{"formula": "orthorhombic Ti2V4Co5Ir", "sg": "#44", "xc": "hybrid DFT (HSE06)", "remark": "doubtful: it includes the strain energy of another functional's geometry", "E_f [eV/atom]": -0.46}
{"formula": "tetragonal Pb4SnSeTe4", "sg": "#107", "xc": "hybrid DFT (HSE06)", "E_f [eV/atom]": -0.44}
{"formula": "monoclinic TaVN", "sg": "#8", "xc": "MACE-MPA-0 (machine-learned potential)", "E_f [eV/atom]": -0.86}
{"formula": "orthorhombic Pd4Hg3", "sg": "#71", "xc": "hybrid DFT (HSE06)", "E_f [eV/atom]": -0.35}
{"formula": "orthorhombic CsKNiCl5", "sg": "#44", "xc": "DFT-LDA", "E_f [eV/atom]": -1.46}
{"formula": "tetragonal PdAu4Ag4", "sg": "#139", "xc": "hybrid DFT (HSE06)", "remark": "doubtful: it includes the strain energy of another functional's geometry", "E_f [eV/atom]": -0.10}
{"formula": "CuAgSn2Zn2Mn2Se8", "sg": "C2", "xc": "DFT (PBEsol)", "E_f [eV/atom]": -0.32}
{"formula": "Mg2Cd3S2Se3", "sg": "Cm", "xc": "r2SCAN+SOC", "remark": "doubtful: it includes the strain energy of another functional's geometry", "E_f [eV/atom]": -1.09}
{"formula": "Ti4Ir2Ru", "sg": "P-1", "xc": "DFT (PBEsol)", "E_f [eV/atom]": -0.77}
{"formula": "monoclinic Ba6PdN", "sg": "#12", "xc": "PET-OMAD-S (machine-learned potential)", "E_f [eV/atom]": -0.27}
{"formula": "rhombohedral ScIn2Se4", "sg": "#166", "xc": "BEEF-vdW", "E_f [eV/atom]": -0.86}
{"formula": "Cs2RbI3Br6", "sg": "C2/m", "xc": "DFT (r2SCAN)", "E_f [eV/atom]": -1.25}